Calculated properties

We ran r2SCAN+rVV10 on the band of the rock of CH3 bonded to C (mixed with the C-C stretch of CH3 bonded to C; the lower in wavenumber of 2 such; one mode per cell) at the reacting site after the step OH* + EtSH → SEt* + H2O on hydroxylated (-111) surface of monoclinic HfO2 with 2.3 terminal OH/nm² and 2.3 bridging OH/nm² (lateral cell size 1.3 nm²) (remark: the product may have lower forms) and found that its weight of the assigned motion in the band is 49 %.
When the band of the bend of OH bonded to Al (mixed with the antisymmetric Al-O stretch of OH bonded to three Al; bend of OH bonded to three Al; 7 modes per cell) on OH-terminated α-Al2O3(0001) with 5.1 terminal OH nm⁻² and 5.1 bridging OH nm⁻² (lateral cell size 1.4 nm²) is calculated with r2SCAN+rVV10, the weight of the assigned motion in the band is 52 %.
We ran r2SCAN+rVV10 on the band of the wag of SiH2 bonded to I and O (one mode per cell) at the reacting site after the step O-H* + SiH2I2 → O-SiH2I* + HI on amorphous SiO2 with 4.1 OH/nm² (lateral cell size 1.5 nm²) (remark: one small patch, and a learned potential made the glass; the product may have lower forms) and found that its weight of the assigned motion in the band is 80 %.
We ran r2SCAN+rVV10 on the band of the torsion of OH bonded to Si (one mode per cell) at the reacting site after the step O-H* + Hf(NEtMe)4 → O-Hf(NEtMe)3* + HNEtMe on 2×1-reconstructed (100) face of silicon with each row consisting of identically oriented OH–Si–Si–H dimers (lateral cell size 1.2 nm²) (remark: the product may have lower forms) and found that its weight of the assigned motion in the band is 77 %.
When the band of the antisymmetric Ga-N stretch of NH bonded to three Ga (mixed with the skeletal bend at NH bonded to three Ga; 2 modes per cell) at the reacting site after the step H2O(g) → OH* + H* (at two bonded surface atoms (bare Ga and bare N)) on clean GaN(10-10) (lateral cell size 1.3 nm²) is calculated with r2SCAN+rVV10 (remark: the product may have lower forms; less sure, as it couples to atoms that were held), the weight of the assigned motion in the band is 63 %.
We ran r2SCAN+rVV10 on the band of the wag of OH2 bonded to Zn (mixed with the rock of OH2 bonded to Zn; 4 modes per cell) on hydroxylated wz-ZnO(10-10) (surface densities in nm⁻²: terminal OH 3.0, bridging OH 3.0, H2O 3.0) (lateral cell size 1.3 nm²) and found that its weight of the assigned motion in the band is 58 %.
We ran r2SCAN+rVV10 on the band of the wag of SiH2 bonded to two Ge (mixed with the bend of SiH bonded to Cl and two Ge; one mode per cell) at the reacting site before the step Cl* + H* → HCl(g) (with both atoms from the first of two neighbouring top atoms that aren't dimerised (SiH-Cl and SiH-H); each site atom also has an outer H) on otherwise H-covered Ge(001)-2×1, with its top layer of Si (2.6 nm² cell) and found that its weight of the assigned motion in the band is 67 %.
When the band of the twist of SiH2 bonded to I and N (mixed with the bend of NH bonded to two Si; skeletal bend at SiH2 bonded to I and N; one mode per cell) at the reacting site after the step N-H* + SiH2I2 → N-SiH2I* + HI on (0001) surface of β-Si3N4 bearing 6.0 NH2 and 6.0 NH per square nanometer (lateral cell size 1.5 nm²) is calculated with r2SCAN+rVV10 (remark: the product may have lower forms), the weight of the assigned motion in the band is 24 %.
When the band of the rock of CH2 bonded to C and S (mixed with the rock of CH3 bonded to C; one mode per cell) at the reacting site after the step EtSH → SEt* + H* (EtSH dissociates at a bond to H) on bare copper (111) substrate (lateral cell size 0.9 nm²) is calculated with r2SCAN+rVV10 (remark: the product may have lower forms), the weight of the assigned motion in the band is 65 %.
We ran r2SCAN+rVV10 on the band of the skeletal bend at Al bonded to four N (mixed with the rock of CH3 bonded to Al and Si; symmetric Si-C stretch of CH3 bonded to Si; the higher in wavenumber of 2 such; one mode per cell) at the reacting site after the step SiMe3(NMe2) → SiMe3* + NMe2* on bare AlN(10-10) (lateral cell size 0.9 nm²) (remark: the product may have lower forms; less sure, as it couples to atoms that were held) and found that its weight of the assigned motion in the band is 27 %.